Computed values

crystal	symmetry	system	functional	remark	result
otherwise clean Si(001)-2×1	-	band of the Si-H stretch of SiH bonded to Ge and two Si (one mode per cell) at the reacting site after the step SiH2* → SiH* + H* (bridging neighbouring atoms of two dimers in one row (Si and Ge)), 2.4 nm² cell	r2SCAN+rVV10	the product may have lower forms	mean internuclear distance r of the bonds taking part in the stretch 1.504 angstrom; Cartesian interatomic force constant along the bond 15.3 eV/Å²
the gas-phase reaction Ru(C6H6)(C4H6) → Ru(C4H6) + C6H6	-	C4H6: butadiene	PBE0-D3(BJ)	-	minimum Ru-C distance to the leaving ligand in the reactant 2.189 angstrom; max. Ru-C bond length, leaving ligand in reactant 2.221 angstrom; sum of Wiberg-Mayer bond orders to the leaving ligand 1.88; atoms-in-molecules (AIM) charge on the leaving ligand in the reactant -0.19 e; electronic bond dissociation energy without fragment relaxation 335 kJ mol⁻¹
polar orthorhombic (Pca21) Hf$_{0.5}$Zr$_{0.5}$O$_2$ with La on 6.25% of the cation sites and compensating vacancies on 1.56% of the O sites	-	zero stress, single Hf$_{15}$Zr$_{15}$La$_2$O$_{63}$ SQS, single domain, axis 1 ∥ long axis, axis 3 ∥ P (fluorite reference)	r2SCAN+rVV10	not checked against measurements	piezoelectric stress constant e33 -1.54 C/m2; piezoelectric stress constant e31 -1.60 C/m2; piezoelectric stress constant e32 -1.73 C/m2; piezoelectric stress constant e15 -0.29 C/m2; piezoelectric stress constant e24 0.63 C/m2
attack of aqueous HF on GeH(SiH$_3$)F–H (molecular model of SiGe) with Ge–H bond rupture	-	3 extra explicit H2O, [etchant] = 1 M, associative pathway	B3LYP-D4/C-PCM	this method missed its lab check; ωB97M-V's barriers for Ge and SiGe are far above those from measured etch rates	free-energy increase ΔG at 25 °C between the two states identified by ωB97M-V as setting the barrier 125.8 kJ mol⁻¹
the reaction Ta(CH3)Cl2* → TaCl2* + CH3* on Si-terminated TaSi2(10-12)	-	-	harmonic transition-state theory on RPBE//rev-vdW-DF2	the surface itself rearranges	log10(k$_f$/s⁻¹) at 200 °C 7.1; log10(k$_f$/s⁻¹) at 300 °C 8.2; log10(k$_f$/s⁻¹) at 400 °C 9.0
Cu–Xe pair (neutral atoms, isolated)	-	state: lowest found, energy reference: free atoms	scalar-relativistic PBE0	not checked against measurements	interaction potential at an internuclear distance of 0.7 Å 733.2 eV; interaction potential at an internuclear distance of 0.8 Å 443.4 eV; interaction potential at an internuclear distance of 0.9 Å 268.5 eV; interaction potential at an internuclear distance of 1 Å 164.7 eV; interaction potential at an internuclear distance of 1.1 Å 103.3 eV; interaction potential at an internuclear distance of 1.2 Å 66.12 eV
adsorbate-free Ru(0001)	-	band of the antisymmetric deformation of CH3 bonded to Si (mixed with the antisymmetric deformation of CH3 bonded to Ru and Si; 2 modes per cell) at the reacting site before the step Cl* + SiMe3* → SiMe3Cl (earlier: SiMe3Cl dissociates at its bond to Cl), supercell cross-section 1.0 nm²	rev-vdW-DF2	not checked against measurements	infrared intensity per cell for polarization perpendicular to the surface 1.0 km/mol
Al$_2$Cu	I4/mcm	isolated 0.8 nm thick (100) slab, atomic layers: 8, termination: Al on both faces, as-cut spacing to next Al layer: 1.09 Å, adsorbate: ordered F on top face, coverage: 3.5 atoms/nm²	RPBE on rescaled r2SCAN geometries	not checked against measurements	fluorine adsorption energy ΔE$_{ads}$ per adatom (referenced to ½ F$_2$, negative if favorable, without zero-point correction) -4.15 eV
an adatom of F on free-standing monolayer 2H-MoTe2	-	-	HSE06 hybrid DFT	not checked against measurements	zero-charge defect formation energy, F$_2$ gas reservoir -1.15 eV
BN	F$\bar{4}$3m	Fe interstitial defect (Fe$_{\mathrm{i}}$), charge state +2	HSE06 hybrid DFT	from a small supercell, whose images affect the defect strongly; rough, as a distortion around the defect is nearly unstable	spring constant along the Fe–B axis for each of the 4 nearest B atoms 18.6 eV/Å²; spring constant along the Fe–N axis for each of the 3 nearest N atoms 19.7 eV/Å²; bond-stretching force constant k between Fe and its 4th through 6th closest N atoms 17.9 eV/Å²
a-InGaZnO (In:Ga:Zn = 1:3:2)	-	96 O atoms, defect-free quenched configuration #3	r2SCAN with semicore states	such values missed their lab check; a learned potential made the glass	mean absolute C_Q(¹⁷O) (all sites) 3.91 MHz; average absolute nuclear quadrupole coupling constant (C_Q) of ¹⁷O for the 58 sites with 3-fold metal coordination 4.74 MHz; average absolute nuclear quadrupole coupling constant (C_Q) of ¹⁷O for the 36 sites with 4-fold metal coordination 2.61 MHz
gas-phase oxygen transfer CoCp(CO) + N2O → CoOCp(CO) + N2	-	-	transition-state theory with Eckart tunneling on PBE0-D3(BJ)//ωB97X-D3(BJ)	the same calculation in ωB97M-V missed its lab check on rates; part of the path wasn't followed, so the barrier may be higher	log10 of the bimolecular rate constant in cm³/(molecule·s) at 100 °C (high-pressure limit) -27.1; log10 of the bimolecular rate constant in cm³/(molecule·s) at 200 °C (high-pressure limit) -24.3; log10 of the bimolecular rate constant in cm³/(molecule·s) at 300 °C (high-pressure limit) -22.4; log10 of the bimolecular rate constant in cm³/(molecule·s) at 400 °C (high-pressure limit) -21.1
adsorbate-free W(110)	-	surface W atom (bonded to H and 10 W, and to 2 C of the adsorbate; 0.1 Å above the adsorbate-free surface's top heavy atom) beside reacted ZnEt2 (split into C2H5Zn (on W) and C2H5 (on W)), adsorbate coverage of 0.88 per nm²	PBEsol ΔSCF on r2SCAN+rVV10 geometries	its lab check passed, but had no case like this; other products may be lower	binding energy E$_b$ of the tungsten 4f7/2 level with respect to the Fermi energy after calibration to one experimental line 31.36 eV; XPS chemical shift of W 4f7/2 from the substrate component -0.03 eV
bare Cu(111) substrate	-	ordered monolayer of the thiol C11H22S (R-SH → RS* + ½ H2, R = undec-10-enyl), surface density 4.55 molecules per nm², 1 in each cell	rev-vdW-DF2	this kind of calculation missed its lab check; without the metal adatoms that real thiolates bind; such tilts were far too large	tilt angle of the tails relative to the surface normal 37 °
amorphous SiO$_2$ with an OH coverage of 4.1 nm⁻²	-	etch step (*O)3SiF + H(g) → (*O)2SiF• + *OH (H• breaking the Si-O back bond, from the O side), starting geometry around one Si atom: Si-F bond of 1.58 Å, Si-O bonds of 1.60, 1.61 and 1.63 Å, in a cell of 1.45 nm²	HSE06-D3(BJ)//r2SCAN+rVV10	not checked against measurements; one patch of a glass that a learned potential made; one site of one small amorphous model; the reference surface relaxed to a lower form; the surface is metastable, as it has a lower form	adsorption energy of the unreacted molecule (negative = exothermic) -0.04 eV; reaction energy from the separated reactants to the product -0.27 eV
gaseous ZrCl2Br⁻	-	singlet, anion of: bromodichlorozirconium	ωB97X-D3(BJ)	a ground state's spin is unsure	Hirshfeld charge q(Zr) 0.01 e; Hirshfeld partial charge on each chlorine atom -0.33 e; Hirshfeld charge q(Br) -0.35 e
gas-phase dissociative ionization e⁻ + ScMe3 → ScMe2⁺ + CH3 + 2 e⁻	-	-	r2SCAN-D4//ωB97X-D3(BJ)	not checked against measurements	thermochemical threshold at 0 K 8.65 eV
gas-phase reaction [BMe2(NMe2)]2 → 2 BMe2(NMe2)	-	-	ωB97M-V//PBE0-D3(BJ)	not checked against measurements	ΔH$_{diss}$ at 298 K 49.4 kJ mol⁻¹; reaction free energy at 298 K and 1 bar -30 kJ mol⁻¹; reaction free energy at 500 K and 1 bar -81 kJ mol⁻¹; reaction free energy at 700 K and 1 bar -130 kJ mol⁻¹
bilayer-stepped 4H-SiC(000$\bar{1}$), otherwise H-saturated	-	reaction H(g) + Cl* → HCl(g) (abstraction by a radical) at a surface Si atom at a step's edge, H* on an Si next to the site, 2.62 nm² cell	r2SCAN+rVV10	not checked against measurements	precursor-state adsorption energy before reaction (negative = bound) -0.10 eV; E(separated products) − E(separated reactants) 0.24 eV; ΔE$_{rxn}$ from the separated reactants to the adsorbed products, prior to desorption 0.08 eV; product desorption energy 0.16 eV
the reaction Al(CH3)3Cl* + Ti(CH3)Cl2* → Ti(CH3)2Cl2* + Al(CH3)2Cl* on Al-terminated γ-TiAl(110)	-	-	rev-vdW-DF2	this method puts whole depositions too far uphill	energy of reaction with all species adsorbed separately -0.87 eV
rutile SnO2	P42/mnm	F on O's site next to a vacancy of O, in its lowest form at each charge	DD-r2SCAN	not checked against measurements	relaxation volume of the defect with charge +1, electron chemical potential at the VBM 2.1 Å3; defect relaxation volume in charge state +1 at E$_F$ = E$_{CBM}$ 10.7 Å3; strain derivative of the defect formation energy, dE_f/dε, for biaxial tension in the (001) plane, q = +1, E$_F$ at the VBM -132 meV/%; first derivative of the defect formation energy with respect to tensile strain, [100] uniaxial stress, q = +1, Fermi level pinned at the top of the valence band -26 meV/%
BuSH adsorbed on diamond(100)-(2×1), with one H on each dimer atom	-	coverage 0.99 per nm², intact	rev-vdW-DF2//r2SCAN+rVV10	not checked against measurements	adsorption energy E$_{ads}$ (negative = exothermic) -0.42 eV
a random zinc-blende Ga0.5Al0.5P alloy	-	-	r2SCAN meta-GGA	-	lattice constant a 5.466 angstrom; average Al-P bond length, d$_{avg}$ 2.368 angstrom; average Ga-P bond length, d$_{avg}$ 2.366 angstrom
Cu$_2$O(100) with a bridging OH density of 5.6 nm⁻², as a model of the native oxide on Cu	-	reaction HfCl4 → HfCl3* + Cl* at a full inhibitor layer of ethanol (bound by EtOH + OH* → C2H5O* + H2O; 5.6 per nm²), less one molecule per cell,, simulation cell cross-section 1.43 nm²	rev-vdW-DF2//r2SCAN+rVV10	not checked against measurements; a higher saddle may lie on the way	TS energy relative to separated reactants -0.48 eV; reaction barrier from the adsorbed state 0.17 eV; transition-state destabilization by the inhibitor (positive if raised), inhibited minus uninhibited surface at their respective best sites 0.33 eV